crystal; theory; remark; thermodynamic energy threshold E_thr at 0 K [eV]
dissociative electron capture by gaseous Ga(SiH3)3 to form the Ga(SiH3)2⁻ anion and neutral SiH3; B2GP-PLYP-D3(BJ)//ωB97X-D3(BJ); not checked against measurements; 1.01
the gas-phase dissociative ionization e⁻ + SnHMe → SnH + CH3⁺ + 2 e⁻; CCSD(T)//ωB97X-D3(BJ); not checked against measurements; 12.11